{"formula": "monoclinic V4Ba2Te3O18", "sg": "C2/c", "case": "r2SCAN-optimized structure", "xc": "evGW0", "calculated band gap [eV]": 5.17}
{"formula": "CuPdS4", "sg": "P-1", "xc": "r2SCAN+rVV10", "average net Bader charge per Cu atom [e]": 0.65, "average net Bader charge per Pd atom [e]": 0.42, "average net Bader charge per S atom [e]": -0.27}
{"formula": "trigonal ZnS", "sg": "P3m1", "case": "electrons in the conduction band", "xc": "HSE06 with spin–orbit coupling", "S (900 K, doping 1e+18 cm⁻³) [uV/K]": -434, "S (900 K, doping 1e+19 cm⁻³) [uV/K]": -242, "S (900 K, doping 1e+20 cm⁻³) [uV/K]": -87}
{"formula": "orthorhombic MgSr2P2", "sg": "Cmc2_1", "xc": "HSE06 with spin–orbit coupling", "900 K thermoelectric power (TEP) without doping [uV/K]": -579}
{"formula": "orthorhombic AuPd3Ca4", "sg": "Pmm2", "xc": "DFT-r2SCAN", "electric field gradient Vzz at Au [×10²¹ V/m²]": 20.3, "gold electric field gradient (EFG) asymmetry parameter": 0.28, "Au quadrupolar coupling constant CQ (absolute value) [MHz]": 269, "highest Au NQR frequency [MHz]": 136}
{"formula": "β-Ga2O3", "sg": "C2/m", "case": "interstitial K, in the growth that favours it most", "xc": "r2SCAN with HSE06 band edges", "defect formation energy at mid-gap [eV]": 4.53}
{"formula": "In0.3125Al0.5625Ga0.125N/GaN on GaN(0001)", "xc": "HSE06 with spin–orbit coupling", "remark": "the electron barrier from the first layer into the second missed its lab check", "calculated bandgap of In0.3125Al0.5625Ga0.125N [eV]": 2.989}
{"formula": "cubic Ir2Np", "sg": "Fd-3m", "case": "Ir-193 Moessbauer spectrometry", "xc": "DFT-r2SCAN", "quadrupole splitting ΔEQ of Ir [mm/s]": -3.96, "electric field gradient Vzz at Ir [×10²¹ V/m²]": -25.7, "iridium electric field gradient (EFG) asymmetry parameter": 0.00}
{"formula": "orthorhombic IrLa4Te3", "sg": "Cmmm", "case": "Ir-193 Moessbauer spectrometry", "xc": "r2SCAN+rVV10", "quadrupole splitting ΔEQ of Ir [mm/s]": -6.33, "electric field gradient Vzz at Ir [×10²¹ V/m²]": -40.7, "iridium electric field gradient (EFG) asymmetry parameter": 0.22}
{"formula": "C13H12MnN8", "sg": "P-1", "xc": "DFT-r2SCAN", "antiferromagnetic transition temperature [K]": 10, "magnetic ordering temperature in the mean-field approximation [K]": 157, "TCW [K]": -88, "bandwidth of spin-wave excitations [meV]": 15, "spin-wave velocity along the fastest direction [km/s]": 6.6}
{"formula": "Ti2Ni2IrPtGa2", "sg": "Pm", "xc": "DFT-r2SCAN", "maximum ρλ over the transport axes [×10⁻¹⁶ Ω m²]": 26.0, "transport spin polarisation [%]": -2}
{"formula": "hexagonal Zn2Ni6Fe", "sg": "P-62m", "xc": "r2SCAN with spin–orbit coupling", "magnetocrystalline anisotropy energy per unit volume [MJ/m³]": 0.23, "magnetic anisotropy energy (MAE) [meV per magnetic atom]": 0.036, "anisotropy field Ba [T]": 0.91, "magnetic hardness parameter κ": 0.85, "theoretical maximum energy product [kJ/m³]": 79}